Calculated properties

Crystal & Method & Remark & Step-edge crossing barrier for a downward hop, referenced to the adatom at the upper edge [eV] & Interlayer diffusion barrier by the exchange (push-out) mechanism, from the upper step edge [eV] \\
\hline
a single Hf adatom at a close-packed step of V(110) & r2SCAN+rVV10 & this method missed its lab check on barriers & 1.611 & 0.378 \\